DFT results

crystal & space group & theory & remark & E$_{f}$ [eV per atom] \\
\hline
RhPdIn2 & Pm-3m & HSE06 & doubtful: it includes the strain energy of another functional's geometry & -0.66 \\
ordered Mg$_{0.2}$Cd$_{0.4}$Hg$_{0.4}$Se & I$\bar{4}$m2 & SCAN & doubtful: it includes the strain energy of another functional's geometry & -0.64 \\
InAlNSb & P3m1 & RPA@r²SCAN & - & -0.07 \\
Pb2CdSnSe2S2 & Pm & PBEsol & - & -0.49 \\
ordered Ta$_{0.5}$Nb$_{0.5}$C & Pm & r2SCAN & - & -0.72 \\
In$_{3}$GaBSb$_{5}$ & R3m & PET-OMat-S (machine-learned potential) & - & 0.14 \\
C$_{4}$H$_{8}$N$_{2}$O$_{2}$Te & P$\bar{1}$ & rVV10 & - & -0.13 \\
Mn$_{2}$Co$_{3}$PtNi$_{2}$ & Pmm2 & OFR2 & doubtful: it includes the strain energy of another functional's geometry & -0.05 \\